DFT results

formula, space group, case, method, remark, result
Mo3S4, P-1, -, r²SCAN, -, √⟨u²⟩ per Cartesian component for Mo at 0 K 0.032 Å; √⟨u²⟩ per Cartesian component for S at 0 K 0.044 Å
Ag2CdSnTe2Se2, Fmm2, -, r²SCAN+rVV10, -, average phonon frequency of the Ag atoms 77 cm⁻¹; average phonon frequency of the Cd atoms 90 cm⁻¹; average phonon frequency of the Sn atoms 132 cm⁻¹; average phonon frequency of the Te atoms 107 cm⁻¹; average phonon frequency of the Se atoms 141 cm⁻¹
antiperovskite Sr3SnO, -, negative charge carriers (e⁻), r²SCAN with spin–orbit coupling, "The undoped crystal's own electrons and holes change the coefficient by 10 μV/K or more up to 10¹⁹ per cm³ at 300 K, up to 10¹⁹ at 600 K and up to 10²⁰ at 900 K, and the second set's often at heavier doping and lower temperature too. Those values, of which some even have their sign reversed, hang on the gap, and on giving electrons and holes the same relaxation time. r2SCAN usually makes a gap too narrow. HSE06 gives these bands no gap", Seebeck coefficient α for a doping density of 1e+18/cm³ at 900 K 7 μV K⁻¹; Seebeck coefficient α for a doping density of 1e+19/cm³ at 900 K -30 μV K⁻¹; Seebeck coefficient α for a doping density of 1e+20/cm³ at 900 K -122 μV K⁻¹
Ba2TeSe, Pmmn, -, r²SCAN with spin–orbit coupling, -, undoped thermopower S at 900 K with relaxation time inversely proportional to the DOS -602 μV K⁻¹
intermetallic Ti3W, Fm-3m, -, r²SCAN, -, mean on-site interatomic force constant (IFC) for Ti 96 N/m; mean on-site interatomic force constant (IFC) for W 99 N/m
GaO, P41212, -, r²SCAN, -, n (E ⊥ c) 1.897; index of refraction for c-polarized light 2.018
Ga(SO4)F, C2/c, -, r²SCAN, -, high-frequency dielectric constant 2.66; ε0 − ε∞ 4.20; index of refraction (n) 1.63; birefringence 0.055; normal-incidence reflectance below the band gap 0.057; electronic dipole polarizability 6.66 Å³ per formula unit
Sr2SnS4, Ama2, -, r²SCAN, -, mh* (Fröhlich model) 1.9 m_e; electron effective mass in the Fröhlich model 0.51 m_e
indium phosphide (InP3), R-3m, positive charge carriers (holes), HSE06 with spin–orbit coupling, -, Seebeck coefficient α for a doping density of 1e+18/cm³ at room temperature 6 μV K⁻¹; Seebeck coefficient α for a doping density of 1e+19/cm³ at room temperature 6 μV K⁻¹; Seebeck coefficient α for a doping density of 1e+20/cm³ at room temperature 8 μV K⁻¹; Seebeck coefficient α for a doping density of 1e+21/cm³ at room temperature 28 μV K⁻¹
yttrium zirconium oxide (Y4Zr3O12), P1, calculated at 300 K, r²SCAN, -, size of cubic forces relative to harmonic forces in per cent for classical thermal motion 13; percentage of the inverse lifetime of heat-carrying phonons due to four-phonon collisions 11; coherences' conductivity κC as a percentage of total lattice thermal conductivity 21
barium vanadium nitride (Ba4VN4), P-1, positive charge carriers (holes), r²SCAN with spin–orbit coupling, "The undoped crystal's own electrons and holes change the coefficient by 10 μV/K or more up to 10¹⁹ per cm³ at 300 K, up to 10²⁰ at 600 K and up to 10²⁰ at 900 K, and the second set's often at heavier doping and lower temperature too. Those values, of which some even have their sign reversed, hang on the gap, and on giving electrons and holes the same relaxation time. r2SCAN usually makes a gap too narrow. HSE06 gives these bands a gap of 0.36 eV", largest ratio of power factor to scattering time at room temperature 8.7 ×10¹⁰ W/(m K² s); largest ratio of power factor to scattering time at 600 K 13 ×10¹⁰ W/(m K² s); largest ratio of power factor to scattering time at 900 K 8.9 ×10¹⁰ W/(m K² s)
magnesium beryllium sulfide (MgBeS2), Cm, positive charge carriers (holes), HSE06 with spin–orbit coupling, -, Seebeck coefficient α for a doping density of 1e+18/cm³ at 900 K 737 μV K⁻¹; Seebeck coefficient α for a doping density of 1e+19/cm³ at 900 K 539 μV K⁻¹; Seebeck coefficient α for a doping density of 1e+20/cm³ at 900 K 344 μV K⁻¹; Seebeck coefficient α for a doping density of 1e+21/cm³ at 900 K 173 μV K⁻¹